[r²SCAN] Bi3Ba8AsSe2 (space group P1): G = 16 GPa, modulus of elasticity = 40 GPa
[GGA-PBEsol] InVTiC (space group P63mc): G = 94 GPa, modulus of elasticity = 230 GPa
[r²SCAN] Ta6Au5C4 (space group R-3m): G = 85 GPa, modulus of elasticity = 225 GPa
[r²SCAN] RhGeTe (space group Pbca): G = 78 GPa, modulus of elasticity = 191 GPa
[r²SCAN] Al3LaC3 (space group P63/mmc): G = 124 GPa, modulus of elasticity = 292 GPa
[r²SCAN] Sn4BiCa12NaTe18 (space group P4/mmm): G = 25 GPa, modulus of elasticity = 62 GPa
[GGA-PBEsol] Al3Be2As3Te2 (space group Imm2): G = 39 GPa, modulus of elasticity = 98 GPa
[GGA-PBEsol] Au2Ir4Sc3Lu2K (space group P4/mmm): G = 45 GPa, modulus of elasticity = 118 GPa